DFT results

At the r²SCAN level, Li3CrNp2Se6 (C2/m) shows a total magnetic moment per atom of 0.92 μB/atom.

According to r²SCAN, CuFe₃Cr₈S₁₆ (R3m, No. 160) has a total magnetic moment per atom of 0.39 μB/atom.

According to r²SCAN, Zr₅Co₄Ni (P4/mmm, No. 123) has a total magnetic moment per atom of 0.00 μB/atom.

According to r²SCAN+rVV10, VP₂Se₆ (R3, No. 146) has a total magnetic moment per atom of 0.00 μB/atom.